Computed values

| crystal | space group | case | method | remark | result |
|---|---|---|---|---|---|
| YPd2Al | P63/mmc | +1.12% shear strain between [11-20] and [1-100] | r²SCAN | without LO-TO splitting | maximum zone-center phonon frequency (no LO-TO splitting) 291 cm^-1 |
| BeOsPb | I4mm | - | r²SCAN | - | cell volume per atom 16.1 Å3/atom |
| SrCsH<sub>2</sub>F | P4/mmm | at p = 1.5 GPa | DD-r2SCANH+SOC | - | computed E<sub>g</sub>^dir 5.316 eV |
| LiMn3S4F2 | P-3m1 | +2% uniaxial strain along [11-20] | r2SCAN+rVV10 | - | cell volume per atom 15.9 Å3/atom |
| Cs2KRbAu2P2 | Pm | - | PBEsol | doubtful | static dielectric constant ε<sub>0</sub> 14.9 |
| Ga<sub>3</sub>Mo<sub>3</sub>Nb<sub>3</sub>TiSc<sub>2</sub> | Cmm2 | - | PET-OMAD-S (machine-learned potential) | - | transverse acoustic velocity v<sub>T</sub> in polycrystalline form 2.772 km s⁻¹; Debye temperature Θ<sub>D</sub> from the average sound velocity 361.9 K |
| SrSnSe2 | R-3m | - | PBEsol | without LO-TO splitting | maximum zone-center phonon frequency (no LO-TO splitting) 149 cm^-1 |
| AgAuSc | I4mm | under uniaxial strain of -2% in the [110] direction | OFR2 | - | DOS near E<sub>F</sub> (about ±0.2 eV) 0.352 states/eV per atom; avg. Fermi velocity v<sub>F</sub> 5.579 10⁵ m/s; total energy per atom referenced to zero strain 4.454 meV/atom; uniaxial normal stress (compression negative) -3.926 GPa |
| Al<sub>2</sub>Sc<sub>5</sub>N<sub>7</sub> | R-3m | +1.5% biaxial strain parallel to (0001) | HISS | - | computed E<sub>g</sub>^dir 3.214 eV |
| Sc<sub>2</sub>MgGeO<sub>6</sub> | R3 | in the unit cell of MgSc<sub>2</sub>SnO<sub>6</sub> | HISS | - | computed band gap 6.53 eV |
| Pb<sub>6</sub>Se<sub>5</sub> | C2/m | - | PBEsol | - | compression modulus 38 GPa |
| Ag<sub>2</sub>MgGeSe<sub>4</sub> | I-4 | under uniaxial strain of -0.8% in the [100] direction | LDA | - | computed E<sub>g</sub>^dir 0.343 eV |
| ordered Sn<sub>0.5</sub>Ge<sub>1.5</sub>C | P3m1 | +1.6% biaxial strain parallel to (0001) | HSE06 | - | cell volume per atom 17.3 Å3/atom |
| Au<sub>2</sub>Sc<sub>3</sub>Mg<sub>3</sub> | P-62m | - | PET-OMat-S (machine-learned potential) | - | compression modulus 67 GPa |
| Cu<sub>2</sub>TaW | P-6m2 | in the unit cell of TiTaCu<sub>2</sub> | optB88-vdW | - | computed band gap 0.00 eV |
| SnPbTi2O6 | I4mm | - | r²SCAN | - | reciprocal of the direction-averaged inverse hole effective mass 0.646 m₀; frequency of the highest optical mode at Γ in the computed cell 841.8 cm^-1; enthalpy of mixing ΔH<sub>mix</sub> from the P4mm end members PbTiO<sub>3</sub> and SnTiO<sub>3</sub> -2.958 meV/atom |